First-principles data

TlS (space group C2/c) by r2SCAN+rVV10 => weighted surface energy of the Wulff shape 0.38 J/m2, largest {hkl} Wulff area fraction 26 %, flatness of the Wulff polyhedron 1.47, elongation of the equilibrium crystal habit 1.01, equilibrium crystal shape (ECS) sphericity Ψ 0.92, 5 nm particle formation energy -0.234 eV/atom
monoclinic CsLa7Ge3Te5 (space group P2_1/m) by r2SCAN meta-GGA => weighted surface energy of the Wulff shape 0.45 J/m2, largest {hkl} Wulff area fraction 47 %, flatness of the Wulff polyhedron 1.64, elongation of the equilibrium crystal habit 1, equilibrium crystal shape (ECS) sphericity Ψ 0.82, 5 nm particle formation energy -1.411 eV/atom
SrNiO3 (space group Pnma) by r2SCAN+U => weighted surface energy of the Wulff shape 0.96 J/m2, largest {hkl} Wulff area fraction 51 %, flatness of the Wulff polyhedron 1.06, elongation of the equilibrium crystal habit 2.47, equilibrium crystal shape (ECS) sphericity Ψ 0.83, 5 nm particle formation energy -1.767 eV/atom
monoclinic CsTa5W10SnSb2 (space group C2/m) by r2SCAN+rVV10 => weighted surface energy of the Wulff shape 0.53 J/m2, largest {hkl} Wulff area fraction 86 %, flatness of the Wulff polyhedron 10.43, elongation of the equilibrium crystal habit 1.12, equilibrium crystal shape (ECS) sphericity Ψ 0.41
beta-GaAlO3 by r2SCAN meta-GGA (remark: with most of the surface rearranged) => weighted surface energy of the Wulff shape 1.03 J/m2, largest {hkl} Wulff area fraction 49 %, flatness of the Wulff polyhedron 1.29, elongation of the equilibrium crystal habit 1.14, equilibrium crystal shape (ECS) sphericity Ψ 0.82, 5 nm particle formation energy -2.603 eV/atom
trigonal Hf3Sn2C2 (space group P-3m1) by r2SCAN meta-GGA => weighted surface energy of the Wulff shape 1.07 J/m2, largest {hkl} Wulff area fraction 56 %, flatness of the Wulff polyhedron 1.88, elongation of the equilibrium crystal habit 1, equilibrium crystal shape (ECS) sphericity Ψ 0.79, 5 nm particle formation energy -0.587 eV/atom
trigonal Ba2NiPtO6 (space group P-3m1) by r2SCAN+U => weighted surface energy of the Wulff shape 0.77 J/m2, largest {hkl} Wulff area fraction 76 %, flatness of the Wulff polyhedron 1, equilibrium crystal shape (ECS) sphericity Ψ 0.79, 5 nm particle formation energy -1.733 eV/atom
α-hexacelsian (barium aluminosilicate) by r2SCAN meta-GGA => weighted surface energy of the Wulff shape 0.85 J/m2, largest {hkl} Wulff area fraction 66 %, flatness of the Wulff polyhedron 1.54, elongation of the equilibrium crystal habit 1, equilibrium crystal shape (ECS) sphericity Ψ 0.83, 5 nm particle formation energy -3.161 eV/atom
tetragonal KAlTe2 (space group I4/mcm) by r2SCAN+rVV10 => weighted surface energy of the Wulff shape 0.35 J/m2, largest {hkl} Wulff area fraction 35 %, flatness of the Wulff polyhedron 1, elongation of the equilibrium crystal habit 1.76, equilibrium crystal shape (ECS) sphericity Ψ 0.92, 5 nm particle formation energy -0.862 eV/atom
tetragonal CsTb7Ni4Cu12Si14Sb2 (space group P4/mmm) by r2SCAN meta-GGA => weighted surface energy of the Wulff shape 0.62 J/m2, largest {hkl} Wulff area fraction 73 %, flatness of the Wulff polyhedron 5.08, elongation of the equilibrium crystal habit 1, equilibrium crystal shape (ECS) sphericity Ψ 0.61, 5 nm particle formation energy -0.523 eV/atom
GaTi36O18 (space group P3m1) by r2SCAN meta-GGA => weighted surface energy of the Wulff shape 0.88 J/m2, largest {hkl} Wulff area fraction 73 %, flatness of the Wulff polyhedron 5.24, elongation of the equilibrium crystal habit 1, equilibrium crystal shape (ECS) sphericity Ψ 0.59, 5 nm particle formation energy -1.791 eV/atom
tetragonal Mn6C3Sb2 (space group P4_2/m) by r2SCAN meta-GGA => weighted surface energy of the Wulff shape 0.95 J/m2, largest {hkl} Wulff area fraction 53 %, flatness of the Wulff polyhedron 1, elongation of the equilibrium crystal habit 1.16, equilibrium crystal shape (ECS) sphericity Ψ 0.90, 5 nm particle formation energy 0.070 eV/atom
hexagonal Ba2PtZnC6 (space group P-6m2) by r2SCAN+rVV10 => weighted surface energy of the Wulff shape 1.13 J/m2, largest {hkl} Wulff area fraction 44 %, flatness of the Wulff polyhedron 2.52, elongation of the equilibrium crystal habit 1, equilibrium crystal shape (ECS) sphericity Ψ 0.82, 5 nm particle formation energy -0.174 eV/atom
tetragonal RbNa2Th6Mg8P8N6H (space group I4/mmm) by r2SCAN+rVV10 => weighted surface energy of the Wulff shape 0.62 J/m2, largest {hkl} Wulff area fraction 67 %, flatness of the Wulff polyhedron 4.2, elongation of the equilibrium crystal habit 1, equilibrium crystal shape (ECS) sphericity Ψ 0.65, 5 nm particle formation energy -1.145 eV/atom
perovskite CaRhO3 (space group Pnma) by r2SCAN meta-GGA => weighted surface energy of the Wulff shape 1.06 J/m2, largest {hkl} Wulff area fraction 42 %, flatness of the Wulff polyhedron 1.36, elongation of the equilibrium crystal habit 1.22, equilibrium crystal shape (ECS) sphericity Ψ 0.90, 5 nm particle formation energy -1.778 eV/atom
tetragonal RbYThTiO6 (space group P4/nmm) by r2SCAN+rVV10 => weighted surface energy of the Wulff shape 0.54 J/m2, largest {hkl} Wulff area fraction 62 %, flatness of the Wulff polyhedron 4.09, elongation of the equilibrium crystal habit 1, equilibrium crystal shape (ECS) sphericity Ψ 0.67, 5 nm particle formation energy -3.493 eV/atom
rhombohedral Sc3ZrC2NHF (space group R3m) by r2SCAN meta-GGA => weighted surface energy of the Wulff shape 0.55 J/m2, largest {hkl} Wulff area fraction 72 %, flatness of the Wulff polyhedron 5.49, elongation of the equilibrium crystal habit 1, equilibrium crystal shape (ECS) sphericity Ψ 0.56, 5 nm particle formation energy -1.531 eV/atom
KHf2TiN4 (space group R-3m) by r2SCAN meta-GGA => weighted surface energy of the Wulff shape 0.94 J/m2, largest {hkl} Wulff area fraction 65 %, flatness of the Wulff polyhedron 1.81, elongation of the equilibrium crystal habit 1, equilibrium crystal shape (ECS) sphericity Ψ 0.80, 5 nm particle formation energy -1.503 eV/atom
orthorhombic Ti24N31 (space group Cmmm) by r2SCAN meta-GGA => weighted surface energy of the Wulff shape 0.28 J/m2, largest {hkl} Wulff area fraction 84 %, flatness of the Wulff polyhedron 9.52, elongation of the equilibrium crystal habit 1.21, equilibrium crystal shape (ECS) sphericity Ψ 0.42
cubic Ti7N8 (space group P-43m) by r2SCAN meta-GGA => weighted surface energy of the Wulff shape 1.23 J/m2, largest {hkl} Wulff area fraction 100 %, flatness of the Wulff polyhedron 1, elongation of the equilibrium crystal habit 1, equilibrium crystal shape (ECS) sphericity Ψ 0.81, 5 nm particle formation energy -1.692 eV/atom
orthorhombic Rb2NaInBi2 (space group Ibam) by r2SCAN+rVV10 => weighted surface energy of the Wulff shape 0.31 J/m2, largest {hkl} Wulff area fraction 41 %, flatness of the Wulff polyhedron 1.95, elongation of the equilibrium crystal habit 1.02, equilibrium crystal shape (ECS) sphericity Ψ 0.87, 5 nm particle formation energy -0.428 eV/atom
tetragonal RbFe6Co14Ga10 (space group P-4m2) by r2SCAN meta-GGA => weighted surface energy of the Wulff shape 0.64 J/m2, largest {hkl} Wulff area fraction 75 %, flatness of the Wulff polyhedron 5.55, elongation of the equilibrium crystal habit 1, equilibrium crystal shape (ECS) sphericity Ψ 0.58, 5 nm particle formation energy -0.077 eV/atom
trigonal Hf4In2C3Bi2 (space group P-3m1) by r2SCAN+rVV10 => weighted surface energy of the Wulff shape 0.55 J/m2, largest {hkl} Wulff area fraction 70 %, flatness of the Wulff polyhedron 4.66, elongation of the equilibrium crystal habit 1, equilibrium crystal shape (ECS) sphericity Ψ 0.61, 5 nm particle formation energy -0.562 eV/atom
trigonal Hf4Sn2N3 (space group P-3m1) by r2SCAN meta-GGA => weighted surface energy of the Wulff shape 0.48 J/m2, largest {hkl} Wulff area fraction 74 %, flatness of the Wulff polyhedron 5.54, elongation of the equilibrium crystal habit 1, equilibrium crystal shape (ECS) sphericity Ψ 0.57, 5 nm particle formation energy -1.171 eV/atom